Simulation summary

Calculations on Hf₅VC₂N₄ in P3m1 with PBEsol+DMFT yield a largest screened d-shell local moment in the paramagnetic phase of 0.459 μB and a maximum short-time (τ = 0) d-shell moment of 1.861 μB.
With PBEsol+DMFT, we obtain for the Mn_Fe defect in L12 Fe₃Ge (1/24 substitution) a largest screened d-shell local moment in the paramagnetic phase of 2.774 μB and a maximum short-time (τ = 0) d-shell moment of 3.138 μB.